Computed values

| formula | space group | system | method | remark | onset of the high-absorption region (α ≥ 10/μm) [eV] | reflectance R at λ = 589 nm [%] | real refractive index (589 nm) | absorption index k at 589 nm | real refractive index (193 nm) | absorption index k at 193 nm | experiment |
|---|---|---|---|---|---|---|---|---|---|---|---|
| CaAg<sub>2</sub>S<sub>2</sub> | #164 | at a pressure of 5 GPa | DFT (LDA) | - | 2.640 | 25.98 | 3.035 | 0.344 | 2.038 | 1.742 | - |
| CdPbMg2O4 | Pmm2 | - | rev-vdW-DF2 | - | 2.395 | 20.53 | 2.653 | 0.101 | 1.747 | 1.238 | - |
| KLa<sub>2</sub>NbO<sub>6</sub> | #146 | - | TASK | - | 4.975 | 10.37 | 1.950 | 0.000 | 1.949 | 0.740 | - |
| SiC | #156 | uniaxial [1-100] strain of +2% | EV93 | - | 4.774 | 21.54 | 2.732 | 0.000 | 4.018 | 1.720 | unstrained SiC (phase not stated): refractive index = 2.6 (at 1550 nm, approximate) |
| SiH4 | C2/c | - | SCAN | - | 7.361 | 4.939 | 1.571 | 0.000 | 1.972 | 0.000 | - |
| BaSiO3 | P212121 | +2.4% biaxial strain in the (001) plane | DFT (PBEsol) | - | 5.858 | 8.315 | 1.810 | 0.000 | 2.361 | 0.413 | unstrained BaSiO3 (P212121): refractive index = 1.67 |
| ordered Cd<sub>0.25</sub>Zn<sub>0.75</sub>O | #166 | (0001)-plane biaxial strain: +2%, cell clamped out of plane | hybrid DFT (HSE06) | - | 3.452 | 14.36 | 2.220 | 0.001 | 2.245 | 0.710 | - |
| Kr | #225 | at a pressure of 2 GPa | DFT (LDA) | - | 7.901 | 6.487 | 1.683 | 0.000 | 1.907 | 0.000 | Kr (solid, Fm-3m) at ambient pressure: refractive index = 1.367 (at 589 nm, 67 K) |
| SnTe | #194 | wurtzite input cell | DFT (PBEsol) | - | 0.762 | 50.22 | 3.375 | 2.825 | 1.350 | 1.918 | SnTe (rock salt, Fm-3m): refractive index = 6.5 (300 K) |
| Sb<sub>2</sub>Te<sub>3</sub> | #109 | - | DFT (r2SCAN) | doubtful: it relaxed to a cell whose proportions differ from the given one's by over 8% | 1.354 | 44.02 | 3.782 | 2.038 | 1.184 | 1.669 | Sb2Te3 (trigonal, R-3m): refractive index = 9 |
| LaLuAl<sub>2</sub>O<sub>6</sub> | #164 | - | hybrid DFT (HSE06) | - | 6.155 | 10.22 | 1.940 | 0.000 | 2.401 | 0.219 | - |
| ZnInAsSe | #160 | (0001)-plane biaxial strain: +4.5%, cell clamped out of plane | DFT (r2SCAN) | - | 1.863 | 30.52 | 3.367 | 0.561 | 1.664 | 2.041 | - |
| ordered Sb<sub>2</sub>SSe<sub>1.5</sub>Te<sub>0.5</sub> | #6 | cell parameters taken from In<sub>4</sub>S<sub>2</sub>Se<sub>3</sub>Te | r²SCAN+D3(BJ) | - | 1.229 | 56.71 | 5.319 | 3.037 | 0.972 | 1.827 | - |
| Cs2AlGaC4O12 | P-1 | -1% uniaxial strain along [100] | mBJ | - | 7.369 | 4.734 | 1.556 | 0.000 | 1.743 | 0.000 | - |
| BaZn<sub>2</sub>As<sub>2</sub> | #164 | (0001)-plane biaxial strain: +2%, cell clamped out of plane | DFT (r2SCAN) | - | 1.704 | 41.19 | 4.061 | 1.417 | 1.141 | 2.275 | - |
| AlHf<sub>2</sub>NbO<sub>8</sub> | #119 | -0.8% equibiaxial strain in (001) | DFT (r2SCAN) | - | 4.444 | 13.41 | 2.155 | 0.000 | 2.680 | 0.733 | - |
| Sr<sub>3</sub>Sn<sub>2</sub>GeF<sub>18</sub> | #155 | - | GW (G₀W₀@r²SCAN) | - | 10.85 | 2.090 | 1.338 | 0.000 | 1.379 | 0.000 | - |
| TiZr2S5Se | Cm | -0.75% biaxial strain in the (001) plane | HSE06+D3(BJ) | - | 1.894 | 37.56 | 3.962 | 0.871 | 2.254 | 1.803 | - |
| YScC<sub>3</sub>N<sub>6</sub> | #8 | - | DFT (r2SCAN) | - | 3.454 | 17.13 | 2.412 | 0.000 | 1.970 | 1.005 | - |
| CdO | #156 | - | AK13 | - | 2.540 | 12.12 | 1.970 | 0.382 | 1.627 | 0.558 | CdO (Fm-3m): refractive index = 2.37 (at 589 nm) |
| Na3CrH6 | C2/m | -1% biaxial strain in the (001) plane | DFT (r2SCAN) | - | 4.277 | 9.777 | 1.910 | 0.000 | 1.663 | 0.965 | - |
| SeO2 | Pmc21 | +1.5% biaxial strain in the (100) plane, other dimensions held | TASK | - | 5.128 | 9.854 | 1.915 | 0.000 | 2.146 | 1.014 | unstrained SeO2 (P42/mbc): refractive index = 1.76 (at 589 nm) |
| NaYSSe | #160 | shear strain of +4.5% between the [0001] and [1-100] directions | DFT (LDA) | - | 2.769 | 24.01 | 2.922 | 0.000 | 2.056 | 2.062 | - |
| β-SrGeP<sub>2</sub>O<sub>8</sub> | - | - | hybrid DFT (HSE06) | - | 7.615 | 5.853 | 1.638 | 0.000 | 1.802 | 0.000 | - |